Relaxed structures from a DFT study of interstitial O near the interface of SiO2 on Si0.75Ge0.25(110) strained to Si

They can include metastable forms and reference structures, such as a clean host or a free molecule. Learned potentials proposed many of the starting structures, and made any amorphous part.

A periodic cell (Ge24H6O74Si128), relaxed in HSE06:
232
Lattice="10.8886 0 0 0 11.5491 0 -0.1192 0.8476 31.2664" pbc="T T T"
Si 1.49 4.099 0.544
Si 1.476 0.319 0.626
Si 7.909 2.162 0.595
Si 7.933 6.069 0.63
Si 1.431 7.903 0.648
Si 2.834 6.047 0.665
Si 2.7 9.876 0.705
Si 6.602 0.219 0.835
Si 2.878 2.203 0.77
Si 6.648 4.129 0.82
Si 6.686 8.031 0.847
Si 8.039 9.936 0.8
Si 9.482 2.205 2.37
Si -0.005 4.126 2.448
Si 10.867 0.302 2.502
Si 9.461 6.02 2.457
Ge 10.861 7.951 2.558
Si 9.509 9.93 2.609
Si 3.987 6.055 2.701
Si 3.952 9.899 2.691
Si 5.307 0.239 2.756
Si 4.017 2.179 2.784
Ge 5.359 4.132 2.787
Ge 5.365 7.993 2.798
Si 8.105 2.194 4.312
Si 1.248 4.162 4.495
Si 8.178 6.042 4.488
Si 1.198 0.269 4.551
Si 6.749 0.284 4.576
Ge 2.572 2.199 4.635
Si 6.824 4.134 4.622
Si 2.62 6.058 4.584
Si 1.248 7.942 4.594
Ge 2.596 9.89 4.623
Ge 8.16 9.905 4.595
Si 6.802 7.943 4.672
Ge 9.392 2.166 6.284
Si 5.387 0.233 6.497
Si 10.804 0.26 6.516
Ge 10.823 4.13 6.503
Si 5.399 4.169 6.492
Si 4.034 6.066 6.476
Si 9.48 6.086 6.457
Si 4.036 9.876 6.539
Ge 4.038 2.208 6.574
Si 5.423 7.971 6.577
Si 10.843 7.979 6.552
Si 9.494 9.89 6.573
Si 7.905 2.188 8.121
Si 6.685 4.142 8.418
Ge 8.124 6.045 8.422
Si 6.704 11.772 8.416
Ge 1.32 0.281 8.49
Si 2.696 2.22 8.539
Si 1.313 4.091 8.501
Ge 2.7 6.041 8.469
Si 1.33 7.999 8.476
Si 6.764 8.009 8.53
Si 2.725 9.883 8.501
Si 8.148 9.917 8.497
O 9.08 2.184 9.232
Ge 9.56 6.047 10.41
Si 4.088 6.087 10.424
Si 0.019 8.023 10.434
Si 9.53 9.918 10.426
Ge 5.417 11.821 10.44
Si 4.016 2.202 10.469
Si 0.111 4.142 10.53
Ge 5.427 4.118 10.451
Si 5.444 7.988 10.478
Si 4.048 9.863 10.47
Si 0.087 11.761 10.559
Si 9.755 2.187 10.702
Si 2.727 2.188 12.424
Si 8.168 2.193 12.412
Si 1.428 4.143 12.438
Si 6.813 4.095 12.406
Ge 2.75 6.105 12.392
Ge 8.159 6.058 12.398
Si 1.33 8.025 12.412
Si 6.763 7.994 12.441
Ge 8.186 9.897 12.398
Si 1.451 11.766 12.443
Si 6.806 11.836 12.4
Si 2.781 9.865 12.457
Si 4.106 2.171 14.319
Ge 9.57 2.22 14.324
Si 5.466 4.076 14.329
Si 0.052 4.164 14.333
Si 9.565 6.068 14.32
Si 5.459 11.822 14.328
Ge 4.164 6.087 14.365
Si 0.006 7.983 14.364
Si 5.496 8.04 14.432
Si 4.092 9.905 14.422
Si 9.516 9.864 14.388
Ge 0.057 11.773 14.382
Si 1.502 4.104 16.18
Ge 8.123 6.055 16.215
Si 2.816 2.168 16.268
Ge 8.237 2.194 16.328
Si 6.782 4.094 16.26
Si 2.767 6.042 16.28
Si 8.125 9.914 16.282
Si 6.795 11.825 16.261
Ge 1.337 7.976 16.376
Si 6.75 8.023 16.421
Si 2.748 9.921 16.392
Si 1.396 11.848 16.362
Si 0.234 4.199 18.093
Si 9.561 5.939 18.071
Si 4.155 2.181 18.211
Si 9.711 2.333 18.221
Si 5.482 4.107 18.22
Si 4.075 5.988 18.212
Si 9.451 9.982 18.193
Si 5.485 11.795 18.211
Si 10.695 7.98 18.266
Si 0.011 11.82 18.283
Si 5.322 7.947 18.379
Si 4.035 9.975 18.391
H 3.237 2.177 19.387
O 8.645 5.504 19.374
O 8.707 2.763 19.454
O 1.084 4.345 19.51
O 6.468 11.733 19.53
O 6.437 4.092 19.566
O 3.15 5.976 19.57
O 8.563 10.123 19.579
O 0.9 11.599 19.647
O 6.118 7.679 19.814
O 3.165 10.284 19.768
Si 8.001 4.135 19.953
Si 1.955 5.346 20.442
Si 0.323 7.933 20.543
Si 7.45 10.87 20.472
Si 1.815 10.659 20.595
O 1.066 6.564 21.014
O 1.119 9.265 21.007
H 9.896 7.961 21.207
Si 6.13 8.202 21.337
O 6.669 9.725 21.303
O 8.239 4.166 21.521
O 8.092 11.907 21.527
O 2.542 4.526 21.687
O 4.652 8.229 22.011
O 2 11.472 21.967
O 7.01 7.23 22.305
O 3.113 2.115 22.599
O 4.98 3.981 22.602
Si 3.385 3.698 22.755
Si 7.717 0.835 23.024
O 6.63 2.018 23.045
Si 8.729 4.61 22.97
O 9.196 6.166 23.045
Si 2.103 0.992 23.168
O 9.972 3.713 23.442
Si 8.114 7.286 23.505
O 0.724 1.699 23.638
Si 6.103 3.417 23.636
Si 4.461 8.35 23.615
O 8.437 8.876 23.679
O 9.056 1.265 23.787
O 7.031 11.164 23.792
O 7.386 4.376 23.865
O 3.233 9.308 23.982
Si 10.225 2.293 24.18
O 4.109 6.884 24.222
O 2.953 4.068 24.278
O 5.841 8.92 24.253
Si 7.242 9.716 24.424
O 2.696 11.795 24.48
H 0.392 9.216 24.805
O 0.804 10.079 24.811
Si 2.398 10.28 24.97
O 5.347 3.275 25.071
O 7.825 6.866 25.061
Si 3.901 3.811 25.573
O 10.129 2.555 25.783
Si 3.605 6.709 25.755
O 2.002 6.959 25.866
O 7.594 9.936 25.983
O 10.288 7.167 26.131
O 9.073 4.899 26.332
O 4.01 5.248 26.316
Si 8.809 6.491 26.293
H 6.665 0.721 26.482
O 3.244 2.704 26.528
O 2.862 10.027 26.505
O 4.365 7.855 26.587
Si 9.455 3.455 26.946
Si 0.8 7.044 26.939
Si 6.762 10.905 26.995
O 5.302 10.286 27.183
Si 4.068 9.284 27.283
O 8.108 2.82 27.595
O 8.134 7.046 27.646
O 1.353 1.321 27.802
Si 2.627 2.295 27.949
O 0.863 5.775 27.905
O 0.998 8.319 27.895
O 10.455 3.603 28.211
O 7.467 10.899 28.447
O 9.851 12.041 28.566
O 2.151 3.64 28.717
O 9.669 9.445 28.709
O 3.714 1.498 28.843
Si 0.772 4.473 28.829
O 3.85 8.9 28.842
O 7.34 4.962 28.902
O 5.897 2.851 29.047
Si 7.418 3.366 28.956
Si 7.405 6.557 28.992
Si 0.524 12.133 28.971
O 5.906 7.162 29.083
Si 0.34 9.197 29.059
O 1.096 10.627 29.133
Si 8.918 10.824 29.098
Si 4.748 7.998 29.849
Si 4.78 2.077 29.906
O 8.267 2.918 30.27
O 8.292 6.968 30.297
O 0.647 1.331 30.403
O 0.531 4.866 30.377
O 0.453 8.528 30.521
O 3.757 6.994 30.645
O 8.831 10.9 30.702
O 5.503 0.919 30.763
H 3.535 10.741 30.841
O 3.979 3.053 30.916
O 5.488 9.001 30.871
H 5.563 5.029 30.964

A periodic cell (Ge24H6O74Si128, charge +1, net moment 1 μB), relaxed in HSE06:
232
Lattice="10.8886 0 0 0 11.5491 0 -0.1192 0.8476 31.2664" pbc="T T T"
Si 1.487 4.101 0.532
Si 1.473 0.321 0.613
Si 7.905 2.162 0.584
Si 7.929 6.07 0.621
Si 1.428 7.904 0.638
Si 2.832 6.046 0.656
Si 2.696 9.877 0.694
Si 6.596 0.222 0.83
Si 2.876 2.204 0.76
Si 6.644 4.131 0.811
Si 6.681 8.034 0.84
Si 8.035 9.939 0.791
Si 9.477 2.208 2.36
Si -0.006 4.126 2.439
Si 9.458 6.023 2.45
Si 10.865 0.302 2.494
Ge 10.859 7.951 2.55
Si 9.504 9.934 2.601
Si 3.984 6.059 2.695
Si 3.945 9.903 2.683
Si 5.302 0.239 2.754
Si 4.01 2.184 2.778
Ge 5.359 4.131 2.78
Ge 5.364 7.993 2.795
Si 8.104 2.192 4.302
Si 1.192 0.274 4.541
Si 1.242 4.169 4.485
Si 8.178 6.04 4.479
Si 6.743 0.288 4.571
Ge 2.57 2.196 4.633
Si 6.818 4.138 4.619
Si 2.62 6.058 4.579
Si 1.241 7.947 4.587
Ge 2.596 9.888 4.62
Ge 8.161 9.904 4.589
Si 6.797 7.949 4.67
Ge 9.39 2.17 6.272
Si 5.388 0.23 6.497
Si 10.807 0.254 6.514
Ge 10.825 4.123 6.498
Si 5.397 4.169 6.489
Si 4.027 6.072 6.474
Si 9.475 6.091 6.45
Si 10.844 7.975 6.549
Si 4.03 9.882 6.539
Ge 4.033 2.213 6.571
Si 5.423 7.969 6.578
Si 9.489 9.894 6.57
Si 7.911 2.185 8.12
Si 6.681 4.143 8.413
Ge 8.128 6.037 8.419
Si 6.702 11.775 8.416
Ge 1.314 0.285 8.491
Si 2.698 2.215 8.54
Si 1.307 4.096 8.499
Ge 2.7 6.038 8.468
Si 1.324 8.003 8.478
Si 6.762 8.013 8.53
Si 2.725 9.879 8.505
Si 8.153 9.912 8.5
O 9.092 2.187 9.223
Ge 9.557 6.048 10.411
Si 4.085 6.089 10.425
Si 0.021 8.015 10.44
Si 9.528 9.919 10.431
Ge 5.421 11.814 10.444
Si 4.014 2.205 10.471
Si 0.115 4.134 10.535
Ge 5.431 4.113 10.451
Si 5.449 7.982 10.481
Si 4.045 9.865 10.474
Si 0.089 11.755 10.566
Si 9.754 2.185 10.699
Si 2.732 2.181 12.43
Si 8.169 2.188 12.411
Si 1.431 4.145 12.441
Si 6.811 4.096 12.41
Ge 2.758 6.1 12.398
Ge 8.163 6.052 12.401
Si 1.331 8.024 12.419
Si 6.763 7.995 12.446
Ge 8.189 9.892 12.405
Si 1.452 11.765 12.448
Si 6.803 11.838 12.405
Si 2.784 9.858 12.466
Si 4.107 2.171 14.326
Ge 9.568 2.221 14.325
Si 5.469 4.071 14.336
Si 0.056 4.159 14.337
Si 9.565 6.067 14.324
Si 5.461 11.817 14.336
Ge 4.167 6.086 14.373
Si 0.01 7.978 14.371
Si 5.501 8.034 14.439
Si 4.093 9.902 14.43
Si 9.517 9.864 14.396
Ge 0.06 11.77 14.39
Si 1.503 4.102 16.184
Ge 8.125 6.051 16.218
Si 2.819 2.165 16.276
Ge 8.241 2.19 16.332
Si 6.783 4.092 16.268
Si 2.768 6.038 16.285
Si 8.128 9.911 16.29
Si 6.798 11.824 16.266
Ge 1.337 7.975 16.386
Si 6.752 8.022 16.428
Si 2.751 9.918 16.398
Si 1.398 11.846 16.368
Si 0.236 4.197 18.1
Si 9.563 5.938 18.077
Si 4.157 2.178 18.219
Si 9.714 2.331 18.228
Si 5.482 4.105 18.231
Si 4.075 5.988 18.219
Si 9.453 9.98 18.203
Si 5.489 11.793 18.218
Si 10.697 7.977 18.276
Si 0.013 11.817 18.292
Si 5.324 7.945 18.387
Si 4.039 9.974 18.399
H 3.234 2.17 19.391
O 8.701 2.762 19.449
O 8.64 5.502 19.37
O 1.088 4.344 19.511
O 6.477 11.734 19.527
O 6.436 4.092 19.573
O 3.145 5.98 19.569
O 8.565 10.119 19.583
O 0.907 11.596 19.647
O 6.121 7.678 19.816
O 3.168 10.283 19.77
Si 8.001 4.134 19.96
Si 1.957 5.345 20.45
Si 7.453 10.87 20.479
Si 0.325 7.932 20.556
Si 1.82 10.659 20.603
O 1.064 6.56 21.019
O 1.124 9.263 21.008
H 9.895 7.964 21.212
Si 6.13 8.201 21.343
O 6.665 9.726 21.301
O 8.252 4.166 21.523
O 8.096 11.908 21.529
O 2.55 4.523 21.686
O 4.65 8.227 22.01
O 2.006 11.473 21.969
O 7.013 7.23 22.305
O 3.122 2.114 22.6
O 4.986 3.983 22.604
Si 3.392 3.697 22.758
Si 7.723 0.837 23.028
O 6.637 2.021 23.045
Si 8.736 4.612 22.975
O 9.2 6.17 23.046
Si 2.11 0.995 23.173
O 9.98 3.717 23.446
Si 8.115 7.287 23.506
O 0.731 1.702 23.639
Si 6.109 3.419 23.639
Si 4.46 8.35 23.615
O 8.436 8.877 23.681
O 9.064 1.266 23.786
O 7.035 11.166 23.794
O 7.392 4.379 23.865
O 3.229 9.305 23.981
Si 10.232 2.294 24.179
O 4.113 6.883 24.223
O 5.84 8.924 24.249
O 2.958 4.068 24.279
Si 7.241 9.718 24.425
O 2.701 11.795 24.483
H 0.384 9.224 24.795
O 0.801 10.085 24.805
Si 2.395 10.279 24.968
O 5.353 3.277 25.074
O 7.823 6.866 25.061
Si 3.906 3.814 25.574
O 10.134 2.554 25.784
Si 3.608 6.709 25.755
O 2.005 6.96 25.866
O 7.587 9.936 25.986
O 10.288 7.168 26.127
O 9.074 4.9 26.331
O 4.013 5.249 26.32
Si 8.811 6.491 26.289
H 6.66 0.725 26.48
O 3.248 2.707 26.53
O 2.854 10.023 26.504
O 4.367 7.856 26.588
Si 9.455 3.455 26.941
Si 0.8 7.045 26.934
Si 6.754 10.909 26.993
O 5.293 10.292 27.189
Si 4.063 9.285 27.28
O 8.107 2.822 27.591
O 8.137 7.045 27.644
O 1.351 1.32 27.798
Si 2.624 2.296 27.944
O 0.862 5.777 27.905
O 0.993 8.319 27.894
O 10.451 3.602 28.211
O 7.46 10.903 28.448
O 9.847 12.043 28.561
O 2.147 3.638 28.721
O 9.662 9.446 28.712
O 3.707 1.498 28.846
Si 0.768 4.473 28.821
O 3.843 8.9 28.842
Si 7.417 3.367 28.949
O 7.337 4.963 28.913
O 5.898 2.849 29.048
Si 7.406 6.558 28.987
Si 0.519 12.134 28.963
O 5.907 7.165 29.085
Si 0.334 9.198 29.053
O 1.09 10.628 29.138
Si 8.911 10.828 29.091
Si 4.745 8 29.84
Si 4.777 2.077 29.9
O 8.265 2.916 30.266
O 8.29 6.973 30.295
O 0.639 1.333 30.398
O 0.526 4.867 30.374
O 0.448 8.526 30.518
O 3.758 6.992 30.644
O 8.827 10.909 30.699
O 5.495 0.917 30.765
H 3.539 10.745 30.838
O 3.984 3.055 30.918
O 5.479 9.001 30.873
H 5.551 5.031 30.962

A periodic cell (Ge48H12O147Si256), relaxed in HSE06:
463
Lattice="10.8886 11.5491 0 -10.8886 11.5491 0 -0.1192 0.8476 31.2664" pbc="T T T"
Si 1.497 4.101 0.544
Si -2.938 6.082 0.638
Si -9.411 11.871 0.628
Si 1.495 11.869 0.638
Si -2.966 13.714 0.597
Si 7.92 13.717 0.65
Si 1.502 15.645 0.553
Si -2.942 17.622 0.629
Si 2.842 6.049 0.665
Si 1.446 7.91 0.655
Si -8.183 9.879 0.707
Si 2.722 9.881 0.722
Si 2.852 17.588 0.681
Si 1.45 19.447 0.656
Si -4.193 8.037 0.847
Si 6.697 8.033 0.848
Si -2.839 9.943 0.8
Si 8.051 9.937 0.809
Si -4.278 11.773 0.834
Si -8.004 13.752 0.768
Si 2.893 13.755 0.792
Si -4.226 15.682 0.819
Si 6.618 11.772 0.868
Si 6.671 15.688 0.851
Si 0 4.128 2.449
Si -1.392 13.756 2.374
Si -0.018 0.304 2.505
Si -1.406 2.207 2.464
Si -1.41 6.029 2.467
Si -0.005 11.855 2.512
Si 0.01 15.676 2.458
Si -1.414 17.569 2.459
Ge -0.008 7.962 2.568
Si -1.368 9.935 2.61
Ge -0.008 19.495 2.567
Si -1.365 21.474 2.617
Si 4 6.06 2.699
Si -6.927 9.897 2.689
Si 3.978 9.909 2.709
Si 4.012 17.593 2.718
Ge -5.512 7.994 2.799
Ge 5.38 7.997 2.801
Si -5.575 11.789 2.753
Si 5.336 11.799 2.796
Si -6.861 13.73 2.779
Si 4.038 13.731 2.804
Ge -5.519 15.684 2.783
Ge 5.393 15.675 2.826
Si -2.776 13.746 4.309
Si 1.262 4.168 4.478
Si -2.698 6.048 4.496
Si -9.676 11.815 4.535
Si 8.15 13.746 4.469
Si 1.266 15.709 4.506
Si -2.702 17.592 4.487
Si 2.63 6.065 4.579
Si 1.273 7.96 4.605
Ge -8.283 9.888 4.62
Ge -2.719 9.91 4.593
Ge 2.632 9.909 4.649
Ge 8.175 9.905 4.603
Si -4.131 11.836 4.571
Si 1.219 11.824 4.562
Si 6.776 11.841 4.624
Ge -8.309 13.75 4.626
Si -4.057 15.686 4.619
Si 2.655 17.593 4.609
Si 1.272 19.478 4.605
Si -4.076 7.947 4.673
Si 6.815 7.945 4.675
Ge 2.598 13.751 4.658
Si 6.85 15.682 4.671
Ge -1.491 13.715 6.281
Si -0.049 0.241 6.507
Ge -1.431 2.169 6.48
Ge -0.031 4.155 6.49
Si -1.4 6.095 6.463
Si 4.038 6.07 6.468
Si -6.846 9.877 6.534
Si -5.496 11.784 6.49
Si -0.076 11.813 6.518
Si -5.486 15.722 6.484
Ge -0.059 15.677 6.506
Si -1.403 17.632 6.457
Si 4.075 17.593 6.508
Si -5.461 7.975 6.574
Si -0.038 7.987 6.551
Si 5.428 7.972 6.574
Si -1.389 9.896 6.573
Si 4.078 9.902 6.573
Si 5.454 11.809 6.567
Ge -6.844 13.758 6.563
Ge 4.069 13.758 6.601
Si 5.463 15.695 6.563
Si -0.038 19.522 6.551
Si -1.384 21.434 6.58
Si -2.982 13.738 8.116
Ge -2.769 6.07 8.423
Si -4.186 11.777 8.412
Si -4.206 15.69 8.412
Ge -2.765 17.589 8.418
Si 1.33 4.112 8.473
Ge 2.713 6.056 8.465
Si -4.134 8.024 8.526
Si 1.333 8.006 8.474
Si 6.754 7.995 8.526
Si -8.154 9.872 8.495
Si -2.742 9.924 8.493
Si 2.725 9.888 8.503
Si 8.144 9.894 8.497
Ge -9.548 11.815 8.464
Ge 1.322 11.835 8.494
Si 6.792 11.813 8.492
Si 8.122 13.74 8.469
Si -8.195 13.772 8.52
Si 2.702 13.771 8.547
Si 1.316 15.64 8.504
Si 6.774 15.655 8.495
Ge 2.703 17.59 8.473
Si 1.332 19.543 8.474
O -1.806 13.739 9.224
Si -1.397 2.188 10.389
Si -0.01 4.087 10.404
Ge -1.338 6.069 10.394
Si 4.083 6.085 10.422
Si 0.018 8.034 10.429
Si -1.367 9.924 10.423
Ge -5.483 11.823 10.429
Ge 5.411 11.812 10.449
Ge -5.47 15.665 10.442
Ge -1.334 17.592 10.406
Si 4.083 17.64 10.427
Si 0.018 19.563 10.429
Si -1.371 21.447 10.41
Si -0.034 23.368 10.433
Si -5.453 7.992 10.476
Si 5.436 7.984 10.476
Si -6.851 9.865 10.464
Si 4.039 9.86 10.469
Si -6.885 13.752 10.454
Si 4.02 13.751 10.476
Si 0.108 15.69 10.529
Ge 5.422 15.677 10.463
Si 0.081 11.764 10.558
Si -1.139 13.737 10.698
Si 1.325 4.102 12.343
Ge 2.682 6.067 12.344
Si -9.538 11.806 12.349
Si 8.141 13.743 12.317
Ge -2.743 6.059 12.383
Si -4.137 7.997 12.435
Si 1.318 8.026 12.405
Si 6.754 7.992 12.434
Si -8.175 9.904 12.412
Ge -2.715 9.901 12.393
Ge 8.172 9.899 12.386
Si -4.098 11.838 12.391
Si 1.444 11.766 12.442
Si 6.787 11.835 12.403
Si -8.208 13.737 12.385
Si -2.733 13.742 12.403
Si 2.72 13.737 12.425
Si -4.088 15.642 12.397
Si 6.794 15.647 12.413
Si 1.421 15.693 12.438
Ge -2.74 17.604 12.389
Ge 2.742 17.656 12.392
Si 1.318 19.573 12.404
Si 2.771 9.863 12.455
Ge -1.354 2.219 14.245
Si 0.02 4.157 14.289
Si -1.344 6.069 14.304
Ge 4.113 6.067 14.324
Si -5.458 11.828 14.309
Si 5.446 11.821 14.333
Si -6.822 13.721 14.287
Si 4.094 13.721 14.322
Ge -1.331 13.767 14.315
Si -5.453 15.62 14.307
Si 5.452 15.627 14.338
Si 0.039 15.712 14.328
Si -1.338 17.614 14.312
Ge 0.028 23.33 14.34
Si -0.011 7.982 14.353
Si 5.461 8.02 14.408
Si -5.429 8.056 14.408
Si -6.845 9.924 14.383
Si -1.386 9.865 14.382
Si 4.08 9.902 14.416
Ge 0.046 11.774 14.379
Ge 4.151 17.636 14.363
Si -0.011 19.531 14.353
Si -1.389 21.411 14.374
Si 1.473 4.101 16.141
Ge -2.791 6.065 16.197
Si -4.118 11.827 16.243
Si -8.097 13.72 16.244
Si -4.132 15.638 16.241
Si 1.487 15.653 16.177
Ge -2.786 17.599 16.202
Si 2.743 6.036 16.26
Si -2.788 9.917 16.269
Si 8.098 9.904 16.262
Si 6.783 11.824 16.256
Si -9.519 11.852 16.324
Ge -2.672 13.743 16.314
Si 2.803 13.72 16.268
Ge 8.223 13.745 16.269
Si 6.768 15.643 16.264
Si 2.752 17.592 16.278
Si -4.172 8.032 16.401
Ge 1.32 7.973 16.365
Si 6.72 8.01 16.401
Si -8.166 9.928 16.369
Si 2.734 9.919 16.383
Si 1.386 11.847 16.359
Ge 1.32 19.524 16.364
Si 0.211 4.2 18.061
Si -1.349 5.943 18.051
Si 0.215 15.747 18.088
Si -1.348 17.485 18.06
Si -1.197 2.333 18.174
Si 4.056 5.984 18.194
Si -1.46 9.984 18.18
Si -5.424 11.795 18.197
Si 5.473 11.795 18.207
Si -6.757 13.73 18.189
Si 4.144 13.73 18.211
Si -1.197 13.88 18.21
Si -5.427 15.653 18.203
Si 5.471 15.657 18.228
Si 4.06 17.535 18.212
Si -1.459 21.526 18.17
Si -0.214 7.981 18.253
Si -0.006 11.817 18.275
Si -0.213 19.526 18.252
Si -0.014 23.368 18.25
Si 5.303 7.943 18.369
Si -5.591 7.951 18.369
Si -6.878 9.979 18.373
Si 4.021 9.974 18.382
O -2.263 5.501 19.352
H -7.678 13.724 19.363
H 3.226 13.721 19.388
O -2.202 14.307 19.443
O 8.662 14.304 19.389
O -2.264 17.049 19.363
O 1.068 4.342 19.476
O -4.443 11.732 19.518
O 6.45 11.731 19.53
O -4.472 15.637 19.549
O 1.063 15.895 19.508
O 3.132 5.971 19.552
O -2.343 10.127 19.568
O 8.55 10.123 19.559
O -10.013 11.6 19.616
O 0.877 11.59 19.642
O 6.416 15.652 19.584
O 3.138 17.514 19.571
O -7.749 10.29 19.75
O -4.787 7.689 19.802
O 6.102 7.676 19.804
O 3.149 10.285 19.757
Si -2.898 4.128 19.932
Si -2.908 15.68 19.941
Si 1.936 5.336 20.419
Si 1.936 16.894 20.441
Si 0.307 7.927 20.529
Si -3.458 10.873 20.461
Si 7.442 10.867 20.461
Si 0.302 19.485 20.529
Si -9.101 10.666 20.573
Si 1.799 10.652 20.587
O 1.044 6.552 20.992
O 1.11 9.254 20.995
O 1.05 18.119 21.003
O 1.094 20.821 20.986
H -1.007 7.959 21.196
H -1.013 19.51 21.194
Si -4.77 8.203 21.329
Si 6.123 8.198 21.328
O -4.233 9.727 21.297
O 6.668 9.719 21.294
O -2.602 4.135 21.493
O -2.816 11.911 21.516
O 8.091 11.901 21.516
O -2.671 15.711 21.51
O 2.522 4.513 21.663
O 2.513 16.077 21.693
O -8.92 11.479 21.946
O -6.246 8.227 22.006
O 4.647 8.232 22.005
O 1.985 11.462 21.96
O -3.888 7.23 22.295
O -3.886 18.777 22.299
O -7.79 13.66 22.592
O 3.092 13.66 22.587
O -5.925 15.527 22.587
O 4.959 15.523 22.584
Si -7.521 15.244 22.739
Si 3.365 15.242 22.749
Si -2.156 4.605 22.948
O -1.701 6.165 23.021
Si -3.187 12.383 23.016
Si 7.711 12.384 23.01
O -4.274 13.566 23.04
O 6.62 13.564 23.019
Si -2.176 16.155 22.957
O -1.702 17.709 23.03
Si -8.802 12.537 23.158
Si 2.087 12.535 23.16
O -0.936 15.255 23.431
O -0.919 3.721 23.459
Si -2.782 7.28 23.495
Si -2.779 18.832 23.495
O 0.713 1.696 23.643
Si -6.434 8.344 23.61
Si 4.461 8.352 23.61
O 0.706 13.239 23.626
Si -4.802 14.967 23.624
Si 6.093 14.964 23.609
O -2.462 8.87 23.672
O -2.454 20.422 23.667
O -3.516 4.382 23.819
O -3.871 11.159 23.781
O 7.029 11.164 23.782
O -1.849 12.809 23.784
O 9.044 12.823 23.778
O -3.519 15.928 23.853
O -7.665 9.297 23.979
O 3.236 9.313 23.98
Si -0.674 2.294 24.184
O 4.108 6.886 24.217
O 5.843 8.919 24.248
Si -0.679 13.838 24.171
O 4.108 18.426 24.218
O 2.938 4.071 24.262
O -5.055 8.916 24.251
O 2.949 15.603 24.28
Si -3.654 9.713 24.416
Si 7.243 9.716 24.414
O -8.202 11.784 24.463
O 2.683 11.796 24.474
H 0.4 9.202 24.791
O 0.805 10.068 24.813
H 0.386 20.759 24.843
O 0.802 21.62 24.828
Si -8.492 10.273 24.97
Si 2.398 10.28 24.969
O -3.059 6.854 25.053
O -5.557 14.828 25.058
O 5.354 14.823 25.052
O -3.054 18.414 25.055
Si -7.005 15.363 25.559
Si 3.91 15.353 25.567
Si 3.6 6.714 25.748
O -0.774 2.542 25.79
O -0.762 14.102 25.775
Si 3.611 18.251 25.753
O 1.998 6.973 25.857
O 2.009 18.499 25.872
O -3.295 9.938 25.973
O 7.602 9.937 25.971
O -0.603 7.154 26.135
O -0.592 18.716 26.133
O -1.829 4.886 26.338
O 3.994 5.249 26.306
Si -2.083 6.48 26.292
O -1.807 16.448 26.332
O 4.02 16.79 26.309
Si -2.072 18.04 26.29
O -8.01 10.027 26.501
O 2.868 10.031 26.503
H -4.239 12.267 26.469
H 6.682 12.27 26.487
O 3.272 14.246 26.534
O -7.658 14.254 26.514
O -6.516 7.848 26.584
O 4.364 7.854 26.584
Si 0.801 7.045 26.938
Si -1.424 15.003 26.944
Si 0.807 18.593 26.945
Si -1.432 3.448 26.958
Si -4.122 10.906 26.99
Si 6.773 10.901 26.991
O -5.573 10.272 27.203
O 5.311 10.285 27.173
Si -6.811 9.275 27.285
Si 4.075 9.286 27.279
O -2.758 7.039 27.644
O -2.768 14.37 27.599
O 8.128 14.36 27.641
O -2.749 18.598 27.64
O -9.526 12.864 27.805
O 1.382 12.87 27.813
O 0.885 5.774 27.9
O 0.997 8.317 27.898
Si -8.254 13.841 27.943
O 0.865 17.332 27.922
O 1.006 19.874 27.892
Si 2.654 13.848 27.957
O -0.415 3.605 28.207
O -0.414 15.149 28.203
O -3.4 10.92 28.433
O 7.479 10.882 28.443
O 9.861 12.032 28.566
O -1.013 12.051 28.571
O 2.165 3.637 28.717
O -1.209 9.455 28.715
O 2.171 15.198 28.712
O -1.208 20.986 28.728
Si 0.789 4.474 28.826
O -7.035 8.884 28.843
O 3.862 8.904 28.84
O -7.156 13.049 28.828
Si 0.785 16.019 28.832
O -3.515 4.961 28.939
O 3.744 13.06 28.858
O -3.531 16.515 28.905
Si -3.47 6.557 29.003
Si -10.356 12.129 28.974
Si 0.548 12.136 28.979
O -4.98 14.409 29.05
Si -3.458 14.919 28.958
Si 7.454 14.914 29.007
Si -3.473 18.11 28.991
O -4.975 7.15 29.091
Si 0.35 9.201 29.064
O 1.114 10.627 29.136
Si -1.956 10.838 29.096
Si 8.926 10.819 29.103
O 5.934 14.4 29.1
O -4.975 18.711 29.081
Si 0.354 20.742 29.068
O 1.107 22.173 29.143
Si 4.757 8 29.847
Si -6.131 7.992 29.853
Si -6.098 13.629 29.9
Si 4.798 13.632 29.936
O -2.585 6.987 30.303
O -2.609 14.469 30.272
O 8.303 14.478 30.328
O -2.587 18.526 30.294
O 0.546 4.87 30.373
O -10.237 12.881 30.403
O 0.672 12.881 30.412
O 0.546 16.399 30.385
O 0.465 8.537 30.529
O 0.479 20.064 30.525
O 3.764 6.997 30.643
O -2.053 10.915 30.7
O 8.833 10.91 30.706
O 3.773 18.539 30.66
H -7.349 10.751 30.842
O -5.373 12.472 30.759
O 5.505 12.471 30.806
O -5.387 9.002 30.867
O 5.5 8.999 30.872
H 3.555 10.747 30.857
O -6.906 14.599 30.91
O 3.989 14.614 30.933
H -5.311 16.577 30.962
H 5.573 16.579 31.005
